DFT results

Compound, Symmetry, Functional, Result
Ta2GeB, P63/mmc, r²SCAN, states at the Fermi level per eV per atom of its element (Ta 5d) 0.64; states at the Fermi level per eV per atom of its element (Ge 4s) 0.010; states at the Fermi level per eV per atom of its element (Ge 4p) 0.30; states at the Fermi level per eV per atom of its element (B 2p) 0.072
Al3BaBr12, R3c, r2SCAN+rVV10, states at the Fermi level per eV per atom of its element (Ba 5d) 0.032; states at the Fermi level per eV per atom of its element (Al 3p) 0.011; states at the Fermi level per eV per atom of its element (Br 4p) 1.03
Ta2Ir2In, P4/mbm, r²SCAN, states at the Fermi level per eV per atom of its element (Ta 5d) 0.66; states at the Fermi level per eV per atom of its element (Ir 5d) 0.27; states at the Fermi level per eV per atom of its element (In 5s) 0.054; states at the Fermi level per eV per atom of its element (In 5p) 0.20
Ir2Rh3, P21/m, r²SCAN, states at the Fermi level per eV per atom of its element (Rh 4d) 1.12; states at the Fermi level per eV per atom of its element (Ir 5d) 0.93
GaY8Te4S3, R-3m, r2SCAN+rVV10, states at the Fermi level per eV per atom of its element (Y 4d) 0.41; states at the Fermi level per eV per atom of its element (Ga 4s) 0.003; states at the Fermi level per eV per atom of its element (Ga 4p) 0.15; states at the Fermi level per eV per atom of its element (Te 5s) 0.004; states at the Fermi level per eV per atom of its element (Te 5p) 0.063; states at the Fermi level per eV per atom of its element (S 3p) 0.034
Zn5Rh7B3, Pmma, r²SCAN, states at the Fermi level per eV per atom of its element (Rh 4d) 0.40; states at the Fermi level per eV per atom of its element (Zn 3d) 0.011; states at the Fermi level per eV per atom of its element (B 2p) 0.14
In6Pd6Sr, Immm, r²SCAN, states at the Fermi level per eV per atom of its element (Sr 4d) 0.51; states at the Fermi level per eV per atom of its element (Pd 4d) 0.41; states at the Fermi level per eV per atom of its element (In 5s) 0.069; states at the Fermi level per eV per atom of its element (In 5p) 0.59
ordered Mg0.2Zn0.8, Cmcm, r²SCAN, states at the Fermi level per eV per atom of its element (Zn 3d) 0.006
In4MnSr, Cmcm, r²SCAN, states at the Fermi level per eV per atom of its element (Sr 4d) 0.32; states at the Fermi level per eV per atom of its element (Mn 3d) 0.58; states at the Fermi level per eV per atom of its element (In 5s) 0.070; states at the Fermi level per eV per atom of its element (In 5p) 0.28
Pt7Ru5, Cm, r²SCAN, states at the Fermi level per eV per atom of its element (Ru 4d) 1.10; states at the Fermi level per eV per atom of its element (Pt 5d) 0.64
Ba5In4Bi5, P4nc, r2SCAN+rVV10, states at the Fermi level per eV per atom of its element (Ba 5d) 0.31; states at the Fermi level per eV per atom of its element (In 5s) 0.076; states at the Fermi level per eV per atom of its element (In 5p) 0.24; states at the Fermi level per eV per atom of its element (Bi 6s) 0.013; states at the Fermi level per eV per atom of its element (Bi 6p) 1.06
PtIrRh2, P4/mmm, r²SCAN, states at the Fermi level per eV per atom of its element (Rh 4d) 1.07; states at the Fermi level per eV per atom of its element (Ir 5d) 0.98; states at the Fermi level per eV per atom of its element (Pt 5d) 0.76